rhombohedral Ba3GeWO8 (R3m) / r2SCAN / total magnetic moment per atom: 0.0 μB per atom